{"compound": "Sc3MgS", "space_group": "Pm-3m", "method": "r2SCAN", "average Bader volume of Sc [Å^3]": 17.1, "average Bader volume of Mg [Å^3]": 34.2, "average Bader volume of S [Å^3]": 30.0}
{"compound": "RbSnVCl6", "space_group": "P312", "method": "HSE06", "calculated direct band gap [eV]": 1.82, "calculated Eg (with SOC) [eV]": 1.79}
{"compound": "CaPd5Bi2", "space_group": "I4/mmm", "method": "r2SCAN", "absorptive part of the interband relative permittivity at 0.5 eV": 80, "absorptive part of the interband relative permittivity at 0.75 eV": 60, "absorptive part of the interband relative permittivity at 1 eV": 41, "absorptive part of the interband relative permittivity at 1.25 eV": 32, "absorptive part of the interband relative permittivity at 1.5 eV": 27, "absorptive part of the interband relative permittivity at 2 eV": 21}
{"compound": "CsCoSbCl6", "space_group": "P312", "method": "r2SCAN+U+rVV10", "E_above_hull [meV per atom]": 72, "crystallographic density Dx [g/cm³]": 2.97, "spin-orbit-corrected formation energy per atom [eV per atom]": -1.280}
{"compound": "trigonal KTlRuBr6", "space_group": "P-31c", "method": "r2SCAN+rVV10", "electric field gradient (EFG) Vzz at ruthenium nuclei [×10²¹ V/m²]": 0.29, "ruthenium electric field gradient (EFG) asymmetry parameter": 0.00, "magnitude of e²qQ/h at the Ru site [MHz]": 3.23, "position of the highest-frequency peak in the ruthenium NQR spectrum [MHz]": 0.970, "electric field gradient (EFG) Vzz at bromine nuclei [×10²¹ V/m²]": -30.3, "bromine electric field gradient (EFG) asymmetry parameter": 0.57}
{"compound": "orthorhombic BiCuZrS4", "space_group": "Imma", "method": "r2SCAN+SOC", "valence-band spin splitting [meV]": 0.00, "valence-band spin-splitting coefficient α [eV Å]": 0.00, "conduction band spin-splitting energy [meV]": 0.00, "spin-splitting strength α in the conduction band [eV Å]": 0.00}
{"compound": "monoclinic CoRu2Ir3", "space_group": "P21/m", "method": "r2SCAN", "N(EF) [per eV per atom]": 0.81}
{"compound": "monoclinic K3(AsF6)Cl2", "space_group": "C2/m", "method": "r2SCAN", "3p orbital population per K atom (occupied states)": 6.0, "VBM-referenced center of mass of the occupied K 3p partial DOS [eV]": -11.45, "4s orbital population per As atom (occupied states)": 0.6, "VBM-referenced center of mass of the occupied As 4s partial DOS [eV]": -10.91, "4p orbital population per As atom (occupied states)": 0.9, "VBM-referenced center of mass of the occupied As 4p partial DOS [eV]": -7.17}
{"compound": "orthorhombic Cu9Ag", "space_group": "Cmmm", "method": "r2SCAN", "3d orbital population per Cu atom (occupied states)": 9.8, "occupied Cu 3d band center relative to the Fermi level [eV]": -2.94, "4d orbital population per Ag atom (occupied states)": 9.8, "occupied Ag 4d band center relative to the Fermi level [eV]": -5.48}
{"compound": "orthorhombic Sc5HfRh6", "space_group": "Cmmm", "method": "r2SCAN", "average Bader volume of Sc [Å^3]": 10.1, "average Bader volume of Hf [Å^3]": 13.1, "average Bader volume of Rh [Å^3]": 22.8}
{"compound": "Rb3Ac(AsO4)2", "space_group": "P-3m1", "method": "r2SCAN+SOC", "valence-band spin splitting [meV]": 0.00, "valence-band spin-splitting coefficient α [eV Å]": 0.00, "conduction band spin-splitting energy [meV]": 0.00, "spin-splitting strength α in the conduction band [eV Å]": 0.00}
{"compound": "monoclinic La2AmO5", "space_group": "C2/c", "method": "r2SCAN shifted to the HSE06 gap", "n∞": 2.05, "high-frequency dielectric constant": 4.18, "n(589 nm)": 2.10, "long-wavelength Δn": 0.071, "birefringence (λ = 589 nm)": 0.076, "E_onset (direct absorption, α = 1/μm) [eV]": 2.93}
{"compound": "monoclinic UOI3", "space_group": "C2/m", "method": "r2SCAN+rVV10", "average Bader volume of U [Å^3]": 18.1, "average Bader volume of O [Å^3]": 12.6, "average Bader volume of I [Å^3]": 46.2}
{"compound": "orthorhombic CsK2LiH4", "space_group": "Cmcm", "method": "r2SCAN+SOC", "valence-band spin splitting [meV]": 0.00, "valence-band spin-splitting coefficient α [eV Å]": 0.00, "conduction band spin-splitting energy [meV]": 0.00, "spin-splitting strength α in the conduction band [eV Å]": 0.00}
{"compound": "HfTi3Ru4", "space_group": "Pmmm", "method": "r2SCAN", "nearest-neighbour Ti–Ru distance [angstrom]": 2.63, "nearest-neighbour Hf–Ru distance [angstrom]": 2.70}
{"compound": "C6H5FN2O", "space_group": "P21/c", "method": "HSE06", "calculated electronic band gap [eV]": 3.73}
{"compound": "tetragonal TiCoIr2", "space_group": "P4/mmm", "method": "r2SCAN", "nearest-neighbour Co–Ir distance [angstrom]": 2.65, "nearest-neighbour Ti–Ir distance [angstrom]": 2.65}
{"compound": "tetragonal LaNiCuP2", "space_group": "I-4m2", "method": "r2SCAN", "ρ × λ (worst axis) [×10⁻¹⁶ Ω m²]": 15.8}
{"compound": "Rb2HfH6", "space_group": "Ama2", "method": "r2SCAN", "formation energy [eV per atom]": -0.38}
{"compound": "monoclinic Y6AuS5", "space_group": "C2/m", "method": "r2SCAN", "absorptive part of the interband relative permittivity at 3 eV": 3.3, "absorptive part of the interband relative permittivity at 5 eV": 4.1}
{"compound": "orthorhombic Tl2MgCl3F", "space_group": "Immm", "method": "r2SCAN+rVV10", "electric field gradient (EFG) Vzz at thallium nuclei [×10²¹ V/m²]": -3.53, "thallium electric field gradient (EFG) asymmetry parameter": 0.05, "electric field gradient (EFG) Vzz at magnesium nuclei [×10²¹ V/m²]": -3.05, "magnesium electric field gradient (EFG) asymmetry parameter": 0.27, "magnitude of e²qQ/h at the Mg site [MHz]": 14.7, "position of the highest-frequency peak in the magnesium NQR spectrum [MHz]": 4.34}
{"compound": "Ba2GdO4", "space_group": "I4/mmm", "method": "r2SCAN", "mean atomic spin moment of gadolinium including its induced spin density [μB]": 5.99}
{"compound": "monoclinic Fe5Rh6Ge", "space_group": "P2/m", "method": "r2SCAN", "mean atoms-in-molecules (AIM) charge on Fe [e]": 0.68, "mean atoms-in-molecules (AIM) charge on Rh [e]": -0.63, "mean atoms-in-molecules (AIM) charge on Ge [e]": 0.37}
{"compound": "tetragonal SrPt2Al9", "space_group": "I41/amd", "method": "r2SCAN", "unscreened free-carrier plasma energy ħω_p [eV]": 3.49, "minimum principal-axis bare plasma energy ħω_p,min [eV]": 2.25, "lowest plasmon excitation energy [eV]": 15.94, "plasmonic figure of merit −ε′/ε″ at 633 nm": 0.32, "total solar absorptance of an opaque surface [%]": 33, "daylight transmittance of a 10 nm film [%]": 16}